First-principles data

compound	symmetry	theory	result
CsTlAgCl4 (cesium thallium silver chloride)	Cmcm, No. 63	r²SCAN+rVV10	average Bader charge of Cs 0.86 e; average Bader charge of Tl 0.79 e; average Bader charge of Ag 0.83 e; average Bader charge of Cl -0.62 e
ordered MgTe0.25Se0.75	R3m, No. 160	r²SCAN + SOC	valence-band spin splitting 0.00 meV; conduction band spin-splitting energy 0.00 meV